* hydrogen interstitial (H_i) in amorphous Ga$_2$O$_3$, 180-atom sample no. 6: r2SCAN + transition-state theory (remark: a learned potential made the glass; the activation energy is too high, to judge by measurements) log10 of the defect's diffusivity in cm²/s (at 100 °C, Fermi level at the conduction band minimum, with trapping at charge -1) -23.3, log10 of the defect's diffusivity in cm²/s (at 200 °C, Fermi level at the conduction band minimum, with trapping at charge -1) -18.7, log10 of the defect's diffusivity in cm²/s (at 300 °C, Fermi level at the conduction band minimum, with trapping at charge -1) -15.8, log10 of the defect's diffusivity in cm²/s (at 400 °C, Fermi level at the conduction band minimum, with trapping at charge -1) -13.7
* oxygen vacancy in amorphous Ga–Zn–O (Ga:Zn = 5:1), 174-atom sample no. 2: HSE06 + transition-state theory with r2SCAN prefactors (remark: a learned potential made the glass; not checked against measurements) log10 of the defect's diffusivity in cm²/s (charge +2, at 100 °C) -23.0, log10 of the defect's diffusivity in cm²/s (charge +2, at 200 °C) -18.3, log10 of the defect's diffusivity in cm²/s (charge +2, at 300 °C) -15.3, log10 of the defect's diffusivity in cm²/s (charge +2, at 400 °C) -13.2
* hydrogen interstitial (H_i) in amorphous In-Ga oxide with In:Ga = 1:1, 180-atom sample no. 3: HISS + transition-state theory with r2SCAN prefactors (remark: a learned potential made the glass; the activation energy is too high, to judge by measurements; the highest saddle's energy is only estimated) log10 of the defect's diffusivity in cm²/s (charge +1, at 100 °C) -19.5, log10 of the defect's diffusivity in cm²/s (charge +1, at 200 °C) -15.5, log10 of the defect's diffusivity in cm²/s (charge +1, at 300 °C) -12.9, log10 of the defect's diffusivity in cm²/s (charge +1, at 400 °C) -11.1
* V_O in amorphous In-Ga-Zn-O (In:Ga:Zn = 5:1:3 at. ratio), 168-atom sample no. 4: r2SCAN + transition-state theory (remark: a learned potential made the glass; not checked against measurements; corrected for the glass's own relaxation) log10 of the defect's diffusivity in cm²/s (charge +2, at 100 °C) -24.4, log10 of the defect's diffusivity in cm²/s (charge +2, at 200 °C) -19.5, log10 of the defect's diffusivity in cm²/s (charge +2, at 300 °C) -16.3, log10 of the defect's diffusivity in cm²/s (charge +2, at 400 °C) -14.1
* H interstitial in amorphous InGaZnO$_4$ (cooling rate 3 K/ps), 168-atom sample no. 7: HISS + transition-state theory with r2SCAN prefactors (remark: a learned potential made the glass; the activation energy is too high, to judge by measurements) log10 of the defect's diffusivity in cm²/s (charge +1, at 100 °C) -15.5, log10 of the defect's diffusivity in cm²/s (charge +1, at 200 °C) -12.6, log10 of the defect's diffusivity in cm²/s (charge +1, at 300 °C) -10.7, log10 of the defect's diffusivity in cm²/s (charge +1, at 400 °C) -9.4
* an O vacancy in amorphous In-Ga-Zn oxide (In:Ga:Zn = 2:1:3), 162-atom sample no. 5: HISS + transition-state theory with r2SCAN prefactors (remark: a learned potential made the glass; not checked against measurements) log10 of the defect's diffusivity in cm²/s (charge +2, at 100 °C) -21.7, log10 of the defect's diffusivity in cm²/s (charge +2, at 200 °C) -17.5, log10 of the defect's diffusivity in cm²/s (charge +2, at 300 °C) -14.9, log10 of the defect's diffusivity in cm²/s (charge +2, at 400 °C) -13.0
* V_O in amorphous In-Ga-Zn-O (In:Ga:Zn = 1:2:1 at. ratio), 171-atom sample no. 8: HISS + transition-state theory with r2SCAN prefactors (remark: a learned potential made the glass; not checked against measurements; corrected for the glass's own relaxation) log10 of the defect's diffusivity in cm²/s (at 100 °C, Fermi level at the conduction band minimum, with trapping at charge 0) -32.4, log10 of the defect's diffusivity in cm²/s (at 200 °C, Fermi level at the conduction band minimum, with trapping at charge 0) -25.7, log10 of the defect's diffusivity in cm²/s (at 300 °C, Fermi level at the conduction band minimum, with trapping at charge 0) -21.3, log10 of the defect's diffusivity in cm²/s (at 400 °C, Fermi level at the conduction band minimum, with trapping at charge 0) -18.3
* hydrogen interstitial (H_i) in amorphous In-Ga oxide with In:Ga = 1:5, 180-atom sample no. 1: HSE06 (relaxed in HSE06) + transition-state theory with r2SCAN prefactors (remark: a learned potential made the glass; the activation energy is too high, to judge by measurements) log10 of the defect's diffusivity in cm²/s (charge +1, at 100 °C) -20.4, log10 of the defect's diffusivity in cm²/s (charge +1, at 200 °C) -16.4, log10 of the defect's diffusivity in cm²/s (charge +1, at 300 °C) -13.7, log10 of the defect's diffusivity in cm²/s (charge +1, at 400 °C) -11.9
* interstitial hydrogen in amorphous indium gallium zinc oxide (In:Ga:Zn = 1:1:2), mean over samples: HSE06 (relaxed in HSE06) + transition-state theory with r2SCAN prefactors (remark: a learned potential made the glass; the activation energy is too high, to judge by measurements) log10 of the defect's diffusivity in cm²/s (at 100 °C, Fermi level at the conduction band minimum, with trapping at charge -1) -17.9, log10 of the defect's diffusivity in cm²/s (at 200 °C, Fermi level at the conduction band minimum, with trapping at charge -1) -14.4, log10 of the defect's diffusivity in cm²/s (at 300 °C, Fermi level at the conduction band minimum, with trapping at charge -1) -12.2, log10 of the defect's diffusivity in cm²/s (at 400 °C, Fermi level at the conduction band minimum, with trapping at charge -1) -10.6
* V_O in amorphous In-Ga-Zn-O (In:Ga:Zn = 1:4:1 at. ratio), mean over samples: r2SCAN + transition-state theory (remark: a learned potential made the glass; not checked against measurements) log10 of the defect's diffusivity in cm²/s (at 100 °C, Fermi level at the conduction band minimum, with trapping at charge 0) -20.4, log10 of the defect's diffusivity in cm²/s (at 200 °C, Fermi level at the conduction band minimum, with trapping at charge 0) -16.4, log10 of the defect's diffusivity in cm²/s (at 300 °C, Fermi level at the conduction band minimum, with trapping at charge 0) -13.9, log10 of the defect's diffusivity in cm²/s (at 400 °C, Fermi level at the conduction band minimum, with trapping at charge 0) -12.1
* oxygen vacancy in amorphous Ga–Zn–O (Ga:Zn = 1:1), 162-atom sample no. 3: DD-PBE0 + transition-state theory with r2SCAN prefactors (remark: a learned potential made the glass; not checked against measurements) log10 of the defect's diffusivity in cm²/s (at 100 °C, Fermi level at the conduction band minimum, with trapping at charge 0) -40.6, log10 of the defect's diffusivity in cm²/s (at 200 °C, Fermi level at the conduction band minimum, with trapping at charge 0) -31.8, log10 of the defect's diffusivity in cm²/s (at 300 °C, Fermi level at the conduction band minimum, with trapping at charge 0) -26.1, log10 of the defect's diffusivity in cm²/s (at 400 °C, Fermi level at the conduction band minimum, with trapping at charge 0) -22.1
* hydrogen interstitial (H_i) in amorphous Ga-Zn oxide with Ga:Zn = 2:1, 168-atom sample no. 1: r2SCAN + transition-state theory (remark: a learned potential made the glass; the activation energy is too high, to judge by measurements) log10 of the defect's diffusivity in cm²/s (charge +1, at 100 °C) -16.4, log10 of the defect's diffusivity in cm²/s (charge +1, at 200 °C) -13.2, log10 of the defect's diffusivity in cm²/s (charge +1, at 300 °C) -11.1, log10 of the defect's diffusivity in cm²/s (charge +1, at 400 °C) -9.6
* V_O in amorphous In-Ga-Zn-O (In:Ga:Zn = 2:3:1 at. ratio), 174-atom sample no. 2: HSE06 (relaxed in HSE06) + transition-state theory with r2SCAN prefactors (remark: a learned potential made the glass; not checked against measurements; corrected for the glass's own relaxation) log10 of the defect's diffusivity in cm²/s (charge +2, at 100 °C) -26.5, log10 of the defect's diffusivity in cm²/s (charge +2, at 200 °C) -21.1, log10 of the defect's diffusivity in cm²/s (charge +2, at 300 °C) -17.6, log10 of the defect's diffusivity in cm²/s (charge +2, at 400 °C) -15.2
* V_O in amorphous In-Ga-Zn-O (In:Ga:Zn = 1:1:4 at. ratio), 156-atom sample no. 6: r2SCAN + transition-state theory (remark: a learned potential made the glass; not checked against measurements; corrected for the glass's own relaxation) log10 of the defect's diffusivity in cm²/s (at 100 °C, Fermi level at the conduction band minimum, with trapping at charge 0) -21.7, log10 of the defect's diffusivity in cm²/s (at 200 °C, Fermi level at the conduction band minimum, with trapping at charge 0) -17.5, log10 of the defect's diffusivity in cm²/s (at 300 °C, Fermi level at the conduction band minimum, with trapping at charge 0) -14.8, log10 of the defect's diffusivity in cm²/s (at 400 °C, Fermi level at the conduction band minimum, with trapping at charge 0) -12.8
* V_O in amorphous In-Ga-Zn-O (In:Ga:Zn = 3:1:1 at. ratio), 168-atom sample no. 6: HSE06 + transition-state theory with r2SCAN prefactors (remark: a learned potential made the glass; not checked against measurements) log10 of the defect's diffusivity in cm²/s (charge +2, at 100 °C) -23.4, log10 of the defect's diffusivity in cm²/s (charge +2, at 200 °C) -18.2, log10 of the defect's diffusivity in cm²/s (charge +2, at 300 °C) -14.9, log10 of the defect's diffusivity in cm²/s (charge +2, at 400 °C) -12.7
* V_O in amorphous In-Ga-Zn-O (In:Ga:Zn = 3:1:2 at. ratio), 168-atom sample no. 1: r2SCAN + transition-state theory (remark: a learned potential made the glass; not checked against measurements; corrected for the glass's own relaxation) log10 of the defect's diffusivity in cm²/s (charge +2, at 100 °C) -20.7, log10 of the defect's diffusivity in cm²/s (charge +2, at 200 °C) -16.4, log10 of the defect's diffusivity in cm²/s (charge +2, at 300 °C) -13.7, log10 of the defect's diffusivity in cm²/s (charge +2, at 400 °C) -11.7